DFT results

Q: What does HSE06 give for a defect pair of copper at an interstitial site and a lanthanum-on-hafnium substitution in monoclinic HfO2 (P2_1/c) (charge -1, spin 1/2, about C1 symmetry, nucleus: La with 7 O at 2.24 to 2.46 Å, part of the defect, 3.05 Å from the atom with the most spin) (remark: this charge is never the stable one)?
A: The net spin on the atom (in its Voronoi cell) is 0.000 electrons and the net d spin on the atom (in its PAW sphere) is -0.001 electrons.

Q: What does PBEsol on HSE06 geometries give for tungsten at an interstitial site in zinc-blende GaAs (charge +2, spin 1, about C3v symmetry, nucleus: Ga with 4 As at 2.44 to 2.50 Å, 4.69 Å from the atom with the most spin, mean of 3 alike)?
A: The net spin on the atom (in its Voronoi cell) is 0.002 electrons.

Q: What does r²SCAN on HSE06 geometries give for Hf on Si's site next to a vacancy of N in beta-Si3N4 (P63/m) (charge -2, spin 1/2, on the N site with 3 Si at a mean 1.74 Å, about Cs symmetry, nucleus: Si with 3 N at 1.80 to 1.82 Å, 2.62 Å from the atom with the most spin, mean of 2 alike)?
A: The net spin on the atom (in its Voronoi cell) is 0.099 electrons.

Task: estimate the r²SCAN on HSE06 geometries result for a manganese-on-boron substitution in c-BN (charge -1, spin 5/2, about Td symmetry, nucleus: Mn with 4 N at 1.86 Å, part of the defect and with the most spin).
Answer: net spin on the atom (in its Voronoi cell) 4.076 electrons

Task: estimate the r²SCAN on HSE06 geometries result for a defect pair of a magnesium-on-silicon substitution and a magnesium-on-silicon substitution in 4H-SiC (P6_3mc) (4H polytype, charge -1, spin 3/2, on the hexagonal site of Si and the quasi-cubic site of Si, about C1 symmetry, nucleus: C with 2 Si at 1.80 Å and 2 Mg at 2.07 to 2.09 Å, with the most spin).
Answer: net spin on the atom (in its Voronoi cell) 0.636 electrons

Task: estimate the r²SCAN on HSE06 geometries result for a defect pair of substitutional carbon and substitutional bismuth in diamond cubic Si (Fd-3m) (charge 0, spin 1/2, about C3v symmetry, nucleus: Si with 4 Si at 2.35 to 2.36 Å, 5.6 Å from the atom with the most spin, mean of 3 alike).
Answer: net spin on the atom (in its Voronoi cell) 0.009 electrons

Task: estimate the DD-PBE0 on HSE06 geometries result for a defect pair of a lanthanum-on-zirconium substitution and a chlorine-on-oxygen substitution in monoclinic ZrO2 (charge -1, spin 1/2, on the O site with 3 Zr at a mean 2.09 Å, about C1 symmetry, nucleus: Cl with 2 Zr at 2.46 to 2.49 Å, 2 O at 2.60 to 2.67 Å and 1 La at 2.78 Å, part of the defect, 2.49 Å from the atom with the most spin).
Answer: net spin on the atom (in its Voronoi cell) 0.014 electrons

Task: estimate the r²SCAN on HSE06 geometries result for a defect pair of a zirconium-on-aluminum substitution and a lanthanum-on-aluminum substitution in alpha-Al2O3 (R-3c) (charge 0, spin 1/2, about C3 symmetry, nucleus: La with 9 O at 2.15 to 2.95 Å, part of the defect, 3.04 Å from the atom with the most spin).
Answer: net spin on the atom (in its Voronoi cell) 0.117 electrons

Q: What does HSE06 give for a defect pair of a silicon-on-zinc substitution and a copper-on-zinc substitution in wurtzite ZnO (P6_3mc) (charge +2, spin 1/2, about C1 symmetry, nucleus: Si with 4 O at 1.64 to 1.67 Å, part of the defect, 3.54 Å from the atom with the most spin)?
A: The net spin on the atom (in its Voronoi cell) is 0.000 electrons.

Task: estimate the PBEsol on HSE06 geometries result for a defect pair of a nitrogen-site vacancy and a magnesium-on-aluminum substitution in wurtzite AlN (charge -1, spin 1/2, about Cs symmetry, nucleus: Al with 3 N at 1.90 Å, with the most spin).
Answer: net spin on the atom (in its Voronoi cell) 0.250 electrons

Task: estimate the r²SCAN on HSE06 geometries result for a copper-on-yttrium substitution in C-type Y2O3 (charge 0, spin 1, on the Y site with 6 O at a mean 2.28 Å, about S6 symmetry, nucleus: Y with 6 O at 2.25 to 2.32 Å, 3.44 Å from the atom with the most spin, mean of 6 alike).
Answer: net spin on the atom (in its Voronoi cell) -0.001 electrons

Q: What does DD-PBE0 on HSE06 geometries give for a defect pair of a titanium-on-hafnium substitution and a strontium-on-hafnium substitution in ordered Hf0.5Zr0.5O2 (Pc) (polar orthorhombic phase, Hf and Zr in alternate (001) planes, charge -1, spin 1/2, about C1 symmetry, nucleus: Ti with 6 O at 1.77 to 2.22 Å, part of the defect, 3.87 Å from the atom with the most spin) (remark: this charge is never the stable one)?
A: The net spin on the atom (in its Voronoi cell) is 0.000 electrons.

Task: estimate the HSE06 result for a manganese-on-tin substitution in rutile SnO2 (P4_2/mnm) (charge -1, spin 2, about C2h symmetry, nucleus: Sn with 6 O at 2.06 to 2.10 Å, 3.66 Å from the atom with the most spin, mean of 2 alike).
Answer: net spin on the atom (in its Voronoi cell) 0.002 electrons, net s spin on the atom (in its PAW sphere) 0.002 electrons and net p spin on the atom (in its PAW sphere) 0.001 electrons

Q: What does PBEsol on HSE06 geometries give for a defect pair of antisite silicon on the hafnium sublattice and antisite silicon on the hafnium sublattice in HfSiO4 (I4_1/amd) (charge +2, spin 1, about C1 symmetry, nucleus: Si with 4 O at 1.60 to 1.68 Å, part of the defect, 3.99 Å from the atom with the most spin)?
A: The net spin on the atom (in its Voronoi cell) is 0.000 electrons.

Task: estimate the r²SCAN on HSE06 geometries result for Be on C's site next to a vacancy of C in C (Fd-3m) (charge -3, spin 1/2, about Cs symmetry, nucleus: C with 4 C at 1.54 to 1.56 Å, 2.48 Å from the atom with the most spin, mean of 2 alike).
Answer: net spin on the atom (in its Voronoi cell) 0.018 electrons

Q: What does PBEsol on HSE06 geometries give for Sn on P's site in zinc-blende GaP (F-43m) (charge 0, spin 1/2, about C1 symmetry, nucleus: Ga with 3 P at 2.35 to 2.36 Å and 1 Sn at 2.52 Å, 2.52 Å from the atom with the most spin)?
A: The net spin on the atom (in its Voronoi cell) is 0.005 electrons.

Q: What does DD-PBE0 on HSE06 geometries give for a technetium-on-titanium substitution in rutile TiO2 (charge -1, spin 1, about D2h symmetry, nucleus: Ti with 6 O at 1.92 to 1.98 Å, 3.6 Å from the atom with the most spin, mean of 4 alike)?
A: The net spin on the atom (in its Voronoi cell) is 0.005 electrons.

Task: estimate the DD-PBE0 on HSE06 geometries result for Fe on Ga's site next to Si on Ga's site in β-Ga2O3 (C2/m) (charge +1, spin 5/2, on the Ga site with 4 O at a mean 1.84 Å and the Ga site with 6 O at a mean 2.00 Å, about Cs symmetry, nucleus: Si with 4 O at 1.65 Å, part of the defect, 3.29 Å from the atom with the most spin).
Answer: net spin on the atom (in its Voronoi cell) 0.004 electrons

Task: estimate the DD-PBE0 on HSE06 geometries result for the carbon–vacancy pair in diamond-cubic Ge (Fd-3m) (at the measured lattice, charge -3, spin 1/2, about Cs symmetry, nucleus: Ge with 1 C at 1.99 Å and 3 Ge at 2.49 to 2.51 Å, 1.99 Å from the atom with the most spin, mean of 3 alike).
Answer: net spin on the atom (in its Voronoi cell) -0.002 electrons

Task: estimate the PBEsol on HSE06 geometries result for Mn on La's site in hexagonal La2O3 (P-3m1) (charge +1, spin 3/2, about Cs symmetry, nucleus: La with 7 O at 2.35 to 2.71 Å, 4.02 Å from the atom with the most spin, mean of 2 alike) (remark: this charge is never the stable one).
Answer: net spin on the atom (in its Voronoi cell) 0.009 electrons

Task: estimate the r²SCAN on HSE06 geometries result for a defect pair of an indium-on-gallium substitution and a cadmium-on-gallium substitution in wurtzite GaN (P6_3mc) (charge +1, spin 1, about C1 symmetry, nucleus: Ga with 4 N at 1.93 to 1.94 Å, 3.89 Å from the atom with the most spin).
Answer: net spin on the atom (in its Voronoi cell) -0.003 electrons

Q: What does PBEsol on HSE06 geometries give for N on O's site next to interstitial Li in α-quartz SiO2 (P3221) (charge +1, spin 1/2, about C1 symmetry, nucleus: Si with 3 O at 1.60 to 1.61 Å and 1 N at 1.73 Å, 1.73 Å from the atom with the most spin)?
A: The net spin on the atom (in its Voronoi cell) is 0.002 electrons.